Calculated properties

optB86b-vdW run on orthorhombic HfNbMo (space group Imma) (remark: doubtful: it includes the strain energy of another functional's geometry) finished: formation energy from the elements = -0.09 eV per atom
mBJ run on orthorhombic MgCu₂SiS₂Se₂ (space group Fmm2) finished: CBM effective mass = 0.30 m_0
HSE06 run on tetragonal BaSrTi₂N₄ (space group I4̄) finished: calculated energy gap = 3.07 eV
PET-MAD-S 1.6 (machine-learned potential) run on Ba2MgCdZn2Se6 (space group C2/m) finished: mean atomic volume = 25.7 A^3/atom
MACE-MPA-0 (machine-learned potential) run on tetragonal Al₂CO (space group I4̄2d) finished: B0 = 155 GPa
PBEsol run on tetragonal ZrPt₂Zn (space group P4/mmm) finished: formation energy from the elements = -0.71 eV per atom
PET-OMat-S+D3(BJ) (machine-learned potential) run on tetragonal MgCdSn₂P₄ (space group I4̄) finished: second-order elastic constant C44 = 40.56 GPa, Hill-averaged Poisson ratio = 0.297, longitudinal sound velocity vl (polycrystalline) = 4.884 km s⁻¹, polycrystalline shear wave velocity = 2.623 km s⁻¹, elastic Debye temperature θD = 298.7 K
PBEsol run on triclinic RbBr₃ (space group P1̄), constrained to the KBr₃ lattice finished: lowest optical-branch frequency at the BZ center (negative for an imaginary mode) = 16.49 cm⁻¹